α-quartz silicon(IV) oxide (No. 154), Mg replacing Si adjacent to B replacing Si, charge 0, spin 1/2, about C1 symmetry, nucleus: O with 1 O at 1.33 Å and 1 Mg at 2.12 Å, part of the defect and with the most spin
functional: hybrid DFT (HSE06)
PAW-sphere p spin population of the atom: 0.540 electrons